DFT results

According to r2SCAN+rVV10, tetragonal (P42/nmc) HfO2 with C on 3.12% of the cation sites (stress-free, one quasi-random Hf31CO64 cell) (remark: the tetragonal cell is distorted, and is tetragonal only on average) has a volume/cation of 33.24 Å3.